Simulation summary

1. a C dangling bond (backed by three Si) near the interface of SiO2 on the polar faces of 4H-SiC, 0.8 Å into the 4H-SiC from interface 2, the C face, (000-1), of 4H-SiC against SiO2, total charge 0, reaction: C• + H2S → C-SH + H: HSE06 (remark: one path at one site in one model; the bonds that change differ from those named; not checked against measurements) barrier for the forward reaction 2.16 eV
2. regular Hf-O bond near the interface of HfO2/nitrided SiO2 on Si(001), 1.1 Å into the amorphous SiO2 from interface 2, the first interface of SiO2 with HfO2, total charge 0, reaction: Hf-O + HF → Hf-F + H-O: r²SCAN+rVV10 (remark: one path at one site in one model; may include a change elsewhere in the stack; not checked against measurements) barrier for the forward reaction 1.67 eV
3. O-vacancy center near the dielectric/semiconductor interface of HfO2/SiO2/s-Si0.75Ge0.25(001) (strained to Si), 0.7 Å into the amorphous SiO2 from interface 1, the upper (001) face of Si0.75Ge0.25 against SiO2, total charge 0, reaction: Si-Si + HF → Si-F + H-Si: RPBE (remark: one path at one site in one model; not checked against measurements) barrier for the forward reaction 1.15 eV
4. Si dangling bond back-bonded to three O atoms near the interface of SiO2 on Si0.5Ge0.5(001) strained to Si, 3.6 Å into the amorphous SiO2 from interface 2, total charge 0, reaction: Si-H + HF → Si-F + H2: HSE06 (remark: one path at one site in one model; the reactants have a lower arrangement; not checked against measurements) barrier for the forward reaction 1.19 eV, E_FS − E_IS -1.48 eV